## reaction of adsorbed MoF5 with adsorbed Si(CH3)3 to form adsorbed MoF4 and SiF(CH3)3 on Mo(110)
r2SCAN+rVV10//rev-vdW-DF2 results
remark: this method puts whole depositions too far uphill
reaction energy (each species adsorbed separately): 0.08 eV

## F-covered Nb(110) (7.3 F atoms per nm² on the terrace), etch step *NbOF + *F → NbOF2(g) (the Nb is an adatom, and takes F from the terrace), 1.23 nm² cell
rev-vdW-DF2//r2SCAN+rVV10 results
remark: not checked against measurements; the open-shell product is less sure
reaction energy (to the separated products): 4.07 eV
desorption energy of the gaseous product: 3.66 eV

## the reaction CH3C(CH)O* → CH3C(C)O* + H* on Ru(10-15)
RPBE//rev-vdW-DF2 results
remark: not checked against measurements
reaction energy (each species adsorbed separately): -0.73 eV

## *AlBrCl2 → *AlCl2 + *Br on Al3Ti(110) (Al-terminated)
optB88-vdW//rev-vdW-DF2 results
remark: this method puts whole depositions too far uphill
reaction energy (each species adsorbed separately): 0.15 eV